First-principles data

gaseous SnCl2⁻, doublet, anion of: tin dichloride
functional: ωB97X-D3(BJ)
harmonic frequency 1 of 3 (lowest to highest): 99 cm⁻¹
harmonic frequency 2 of 3 (lowest to highest): 267 cm⁻¹
harmonic frequency 3 of 3 (lowest to highest): 290 cm⁻¹

hydroxylated (101) face of α-cristobalite SiO₂ with 4.9 OH nm⁻² present as single silanols, band of the torsion of OH bonded to Si (the higher in wavenumber of 2 such; one mode per cell) at the reacting site after the step O-H* + SiPh(OMe)3 → O-SiPh(OMe)2* + MeOH, in-plane cell area of 1.6 nm²
functional: r2SCAN+rVV10
remark: such values missed their lab check in r2SCAN+rVV10; the product may have lower forms
harmonic frequency ω: 829 cm⁻¹

clean Si(111)-2×2 with adatoms, band of the bend of SiH bonded to three Si (2 modes per cell) at the reacting site after the step GeH4(g) → GeH3* + H* (at an adatom and the nearest rest atom (bare Si and bare Si)), in-plane cell area of 1.5 nm²
functional: r2SCAN+rVV10
remark: the product may have lower forms
intensity-weighted band centre (harmonic): 627 cm⁻¹
ω_harm (D in place of H): 468 cm⁻¹

OH/H₂O-terminated AlN(0001) (3:1 ratio, all surface Al atoms capped), band of the rock of OH2 bonded to Al (3 modes per cell), in-plane cell area of 1.0 nm²
functional: DFT-PBEsol
remark: the slab has an unscreened polarization field
intensity-weighted band centre (harmonic): 1183 cm⁻¹

cubic indium sesquioxide, complex formed by Zn on the In site and a H interstitial defect (Zn_In–Hᵢ), charge 0, C1 symmetry, local vibrational mode: the 2nd highest of 3, a bend or wag of H across its bond to O
functional: DFT-r2SCAN
harmonic frequency ω: 1128 cm⁻¹
harmonic LVM frequency ω after D-for-H substitution at the defect: 807 cm⁻¹

4H-silicon carbide [P6₃mc, No. 186], complex formed by Mg on the Si site and interstitial C (Mg_Si–Cᵢ), 4H polytype, charge 0, C1 symmetry, local vibrational mode: the highest of 2, mainly a stretch of C-C
functional: RPBE at r2SCAN's lattice
remark: the structure may be metastable in r2SCAN
harmonic frequency ω: 1892 cm⁻¹

baddeleyite-type hafnium dioxide, B interstitial defect (Bᵢ), charge +3, C1 symmetry, local vibrational mode: the 2nd highest of 3
functional: HSE06 at r2SCAN's lattice
remark: its lab check passed, but had no case like this; the structure may be metastable in r2SCAN
harmonic frequency ω: 1028 cm⁻¹

B4 zinc(II) oxide, complex formed by Cu on the Zn site and a H interstitial defect (Cu_Zn–Hᵢ), charge 0, Cs symmetry, local vibrational mode: the 2nd highest of 4, a bend or wag of H across its bond to O
functional: DFT-r2SCAN
harmonic frequency ω: 802 cm⁻¹
harmonic frequency ω with an O atom 0.99 Å away from the defect's H labeled as ¹⁸O instead of ¹⁶O: 800 cm⁻¹

gaseous SiOBr, name: bromooxosilicon
functional: ωB97X-D3(BJ)
harmonic frequency 1 of 3 (lowest to highest): 207 cm⁻¹
harmonic frequency 2 of 3 (lowest to highest): 416 cm⁻¹
harmonic frequency 3 of 3 (lowest to highest): 1216 cm⁻¹

β-gallia, complex formed by C on the O site and a H interstitial defect (C_O–Hᵢ), charge +3, at a 3-fold site of O, C1 but nearly Cs symmetry, local vibrational mode: the 2nd highest of 5, a bend or wag of H across its bond to C
functional: RPBE at r2SCAN's lattice
harmonic frequency ω: 1318 cm⁻¹

wurtzite GaN [P63mc], Al on Ga's site next to interstitial H, charge -1, Cs symmetry, local vibrational mode: the 3rd highest of 6
functional: PBEsol at r2SCAN's lattice
harmonic frequency ω: 1223 cm⁻¹

β-Si₃N₄(0001) with NH₂ and NH coverages of 6.0 and 6.0 nm⁻², band of the antisymmetric N-H stretch of NH2 bonded to Si (2 modes per cell) at the reacting site after the step N-H* + Hf(NEtMe)4 → N-Hf(NEtMe)3* + HNEtMe, in-plane cell area of 1.5 nm²
functional: r2SCAN+rVV10
remark: such values missed their lab check in r2SCAN+rVV10; the product may have lower forms
intensity-weighted band centre (harmonic): 3584 cm⁻¹
anharmonicity-corrected wavenumber (Morse model): 3425 cm⁻¹
ω_harm (D in place of H): 2641 cm⁻¹

h-boron nitride, H interstitial defect (Hᵢ), at the measured lattice, charge -1, C3v symmetry, local vibrational mode: the only one, mainly a stretch of B-H
functional: DFT-r2SCAN
harmonic frequency ω: 2554 cm⁻¹
harmonic LVM frequency ω after D-for-H substitution at the defect: 1862 cm⁻¹
ω_harm (¹¹B → ¹⁰B at one B site 1.21 Å from the defect H): 2561 cm⁻¹

otherwise H-covered Ge(110), band of the scissor of SiH2 bonded to Ge and Si (one mode per cell) at the reacting site after the step Si2H6(g) → Si2H5* + H* (at two bonded surface atoms (bare Ge and bare Ge)), 1.4 nm² cell
functional: r2SCAN+rVV10
remark: the product may have lower forms
harmonic frequency ω: 907 cm⁻¹
ω_harm (D in place of H): 661 cm⁻¹

zinc-blende Si₀.₅Ge₀.₅ [F4̄3m, No. 216], complex formed by Sn on the Ge site and a H interstitial defect (Sn_Ge–Hᵢ), an ordered alloy, charge -1, C3v symmetry, local vibrational mode: the highest of 4, mainly a stretch of Si-H
functional: DFT-r2SCAN
remark: the cell may be too small; rough, as the stretch pulls hard on its neighbours
harmonic frequency ω: 1468 cm⁻¹
harmonic vibrational frequency (64-site supercell, single k-point): 1541 cm⁻¹
harmonic LVM frequency ω after D-for-H substitution at the defect: 1049 cm⁻¹

disilicon dinitride oxide [Cmc2₁, No. 36], complex formed by a N-on-O antisite and a H interstitial defect (N_O–Hᵢ), charge 0, Cs symmetry, local vibrational mode: the 2nd highest of 2, a bend or wag of H across its bond to N
functional: DFT-r2SCAN
remark: may lie within the host's longitudinal optical band
harmonic frequency ω: 1246 cm⁻¹
ν̃_harm (¹⁴N → ¹⁵N at the defect's N): 1237 cm⁻¹

gaseous [(CuI)2]⁺, doublet, cation of: copper monoiodide dimer
functional: ωB97X-D3(BJ)
harmonic frequency 1 of 6 (lowest to highest): 26 cm⁻¹
harmonic frequency 2 of 6 (lowest to highest): 81 cm⁻¹
harmonic frequency 3 of 6 (lowest to highest): 161 cm⁻¹
harmonic frequency 4 of 6 (lowest to highest): 207 cm⁻¹
harmonic frequency 5 of 6 (lowest to highest): 225 cm⁻¹
harmonic frequency 6 of 6 (lowest to highest): 250 cm⁻¹

α-aluminium oxide [R3̄c, No. 167], C on the O site (C_O), charge 0, C2 symmetry, local vibrational mode: the only one
functional: DFT-r2SCAN
remark: its lab check passed, but had no case like this; may lie within the host's longitudinal optical band
harmonic frequency ω: 910 cm⁻¹
harmonic wavenumber ν̃ with the defect's carbon-12 atom replaced by carbon-13: 886 cm⁻¹

H-covered In0.5Ga0.5P(001)-2×2, band of the P-P stretch of PH2 bonded to P (mixed with the motion of the slab's own bonds; one mode per cell) at the reacting site after the step PH3(g) + H* → PH2* + H2(g) (at a surface P atom; with one H on each dimer), in-plane cell area of 1.3 nm²
functional: r2SCAN+rVV10
remark: the product may have lower forms
harmonic frequency ω: 468 cm⁻¹
ω_harm (D in place of H): 467 cm⁻¹

gaseous PO2⁺, singlet, cation of: phosphorus dioxide
functional: ωB97X-D3(BJ)
harmonic frequency 1 of 4 (lowest to highest): 307 cm⁻¹
harmonic frequency 2 of 4 (lowest to highest): 308 cm⁻¹
harmonic frequency 3 of 4 (lowest to highest): 1156 cm⁻¹
harmonic frequency 4 of 4 (lowest to highest): 1634 cm⁻¹

hafnon (hafnium orthosilicate), complex formed by an O vacancy defect and a H interstitial defect (Vac_O–Hᵢ), charge -3, C1 symmetry, local vibrational mode: the 2nd highest of 2
functional: HSE06 at r2SCAN's lattice
harmonic frequency ω: 1298 cm⁻¹

ordered Hf₀.₅Zr₀.₅O₂ [Pc, No. 7], N interstitial defect (Nᵢ), polar orthorhombic phase, Hf and Zr in alternate (001) planes, charge +3, C1 symmetry, local vibrational mode: the highest of 2
functional: DFT-r2SCAN
remark: its lab check passed, but had no case like this
harmonic frequency ω: 1019 cm⁻¹
ν̃_harm (¹⁴N → ¹⁵N at the defect's N): 993 cm⁻¹

monoclinic zirconium oxide [P2₁/c, No. 14], N interstitial defect (Nᵢ), charge +3, C1 symmetry, local vibrational mode: the highest of 3, mainly a stretch of O-N
functional: DFT-r2SCAN
remark: its lab check passed, but had no case like this
harmonic frequency ω: 1285 cm⁻¹
ν̃_harm (¹⁴N → ¹⁵N at the defect's N): 1260 cm⁻¹
harmonic frequency ω with an O atom 1.26 Å away from the defect's N labeled as ¹⁸O instead of ¹⁶O: 1260 cm⁻¹

gaseous Ni(N2)⁺, doublet, cation of: (dinitrogen)nickel
functional: ωB97X-D3(BJ)
harmonic frequency 1 of 4 (lowest to highest): 239 cm⁻¹
harmonic frequency 2 of 4 (lowest to highest): 241 cm⁻¹
harmonic frequency 3 of 4 (lowest to highest): 275 cm⁻¹
harmonic frequency 4 of 4 (lowest to highest): 2504 cm⁻¹

gaseous SI2⁻, doublet, anion of: sulfur diiodide
functional: ωB97X-D3(BJ)
harmonic frequency 1 of 3 (lowest to highest): 14 cm⁻¹
harmonic frequency 2 of 3 (lowest to highest): 160 cm⁻¹
harmonic frequency 3 of 3 (lowest to highest): 377 cm⁻¹